{"compound": "Pd in place of Ni at the interface of NiSi(010) on Si(001)", "system": "1.69×10¹⁴ per cm²", "method": "DFT-r2SCAN", "remark": "an idealized interface; this method failed its lab check", "segregation energy from bulk NiSi [eV]": -0.39, "n-SBH shift relative to the undoped interface [eV]": -0.01}
{"compound": "S substituting for Si at the NiSi(212)/Si(001) interface", "system": "0.56 × 10¹⁴ atoms per square centimeter", "method": "DFT-r2SCAN", "remark": "the contact is strongly strained; an idealized interface; this method failed its lab check", "impurity energy at the interface relative to the Si interior [eV]": -1.65, "segregation energy from bulk NiSi [eV]": -1.16}
{"compound": "F as an interstitial at the interface of NiGe(010) on Ge(001)", "system": "0.78×10¹⁴ per cm²", "method": "DFT-r2SCAN", "remark": "another sort of site lies lower; an idealized interface; this method failed its lab check", "impurity energy at the interface relative to the Ge interior [eV]": -0.70, "segregation energy from bulk NiGe [eV]": -2.22}
{"compound": "Sb in place of Ge or Si at the interface of Ge on Si(110)", "system": "0.8×10¹⁴ per cm²", "method": "DFT-r2SCAN", "impurity energy at the interface relative to the Si interior [eV]": 0.00, "impurity energy at the interface relative to the Ge interior [eV]": 0.00}
{"compound": "Er₃Si₅(0001)/Si(111) junction with Pt replacing Er at the interface", "system": "1.3 × 10¹⁴ atoms per square centimeter", "method": "DFT-r2SCAN", "remark": "another sort of site lies lower; an idealized interface; this method failed its lab check", "segregation energy from bulk Er₃Si₅ [eV]": 0.12, "n-SBH shift relative to the undoped interface [eV]": 0.16}
{"compound": "Al_Si at the SiO₂/Si(001) interface, interface model with a dimer", "system": "1.69 × 10¹⁴ atoms per square centimeter", "method": "DFT-HSE06", "remark": "an idealized interface; this method failed its lab check", "impurity energy at the interface relative to the Si interior [eV]": -1.00}
{"compound": "interstitial hydrogen impurity at the interface between Pt(001) and GaN(0001)", "system": "0.71 × 10¹⁴ atoms per square centimeter", "method": "DFT-r2SCAN", "remark": "the reference site may not be converged; an idealized interface; this method failed its lab check on Si and Ge", "segregation energy from bulk GaN [eV]": -2.07, "impurity energy at the interface relative to the Pt interior [eV]": -0.81}
{"compound": "Be-for-Ga substitution at the HfN(111)/GaN(0001) interface", "system": "2.85 × 10¹⁴ atoms per square centimeter", "method": "DFT-r2SCAN", "remark": "another sort of site lies lower; the reference site may not be converged; a lone dopant may differ; an idealized interface; this method failed its lab check on Si and Ge", "segregation energy from bulk GaN [eV]": -1.25}
{"compound": "substitutional P on the Si site at the Ti(0001)/4H-SiC(0001) interface", "system": "3.05 × 10¹⁴ atoms per square centimeter", "method": "DFT-HSE06", "remark": "the reference site may not be converged; a lone dopant may differ; an idealized interface; the same calculation in r2SCAN failed its lab check on Si and Ge", "E_seg (bulk 4H-SiC → interface) [eV]": -1.59}
{"compound": "Se substituting for Si at the TiSi(001)/Si(111) interface", "system": "1.95 × 10¹⁴ atoms per square centimeter", "method": "DFT-r2SCAN", "remark": "the contact is strongly strained; a lone dopant may differ; an idealized interface; this method failed its lab check", "impurity energy at the interface relative to the Si interior [eV]": -1.91, "segregation energy from bulk TiSi [eV]": -1.16, "ΔE for impurity transfer (bulk Si → bulk TiSi) [eV]": -0.75}
{"compound": "type-A NiSi₂(111)/Si(111) interface with P substituted for Si", "system": "0.49 × 10¹⁴ atoms per square centimeter", "method": "DFT-r2SCAN", "remark": "an idealized interface; this method failed its lab check", "impurity energy at the interface relative to the Si interior [eV]": -0.50, "segregation energy from bulk NiSi₂ [eV]": -0.95}
{"compound": "Bi incorporated on Ge or Si sites at the boundary between the Si₀.₇₅Ge₀.₂₅ layer and the underlying Si(001)", "system": "0.84 × 10¹⁴ atoms per square centimeter", "method": "DFT-r2SCAN", "remark": "the alloy is an ordered stand-in", "impurity energy at the interface relative to the Si interior [eV]": -0.04, "segregation energy from bulk Si₀.₇₅Ge₀.₂₅ [eV]": 0.01}
{"compound": "As in place of Si at the interface of PtSi(110) on Si(111)", "system": "0.65×10¹⁴ per cm²", "method": "DFT-r2SCAN", "remark": "a nearly equal site gives another shift; an idealized interface; this method failed its lab check", "impurity energy at the interface relative to the Si interior [eV]": -0.46, "segregation energy from bulk PtSi [eV]": -1.17}
{"compound": "In substituting for Ge at the TiGe₂(010)/Ge(001) interface", "system": "1.24 × 10¹⁴ atoms per square centimeter", "method": "DFT-r2SCAN", "remark": "the contact is strongly strained; an idealized interface; this method failed its lab check", "impurity energy at the interface relative to the Ge interior [eV]": -0.83, "segregation energy from bulk TiGe₂ [eV]": -0.54, "ΔE for impurity transfer (bulk Ge → bulk TiGe₂) [eV]": -0.28}
{"compound": "S incorporated on Ge or Si sites at the boundary between the Si₀.₇₅Ge₀.₂₅ layer and the underlying Si(110)", "system": "0.6 × 10¹⁴ atoms per square centimeter", "method": "DFT-r2SCAN", "remark": "the alloy is an ordered stand-in", "impurity energy at the interface relative to the Si interior [eV]": -0.10, "segregation energy from bulk Si₀.₇₅Ge₀.₂₅ [eV]": 0.04}
{"compound": "interstitial H at the NiSi(001)/Si(001) interface", "system": "1.12 × 10¹⁴ atoms per square centimeter", "method": "DFT-r2SCAN", "remark": "the contact is strongly strained; an idealized interface; this method failed its lab check", "impurity energy at the interface relative to the Si interior [eV]": -1.71, "segregation energy from bulk NiSi [eV]": -1.03, "ΔE for impurity transfer (bulk Si → bulk NiSi) [eV]": -0.68}